r²SCAN+SOC run on h-ScRuSi, (101̄0) surface, d_slab = 17.8 Å finished: work function φ = 3.98 eV
r²SCAN run on WMo2Se2Te4 (P-6m2), neutral H interstitial, 36-atom cell (remark: doubtful) finished: total magnetization of the cell = 0.250 μ_B, maximum local spin moment = 0.130 μ_B